Calculated properties

RbLiSiF6 (space group F-43m, no. 216) was studied in r²SCAN, where its electronic permittivity equals 1.90, its lowest optical vibration equals 123 cm⁻¹, its highest vibration at Γ, with the longitudinal shift equals 784 cm⁻¹ and its polar coupling factor 1/ε∞ − 1/ε0 equals 0.449.
Within DD-r2SCANH with spin-orbit coupling, orthorhombic strontium cerate is found to have an excess of the least direct gap over the band gap by DD-r2SCANH of 0.00 eV.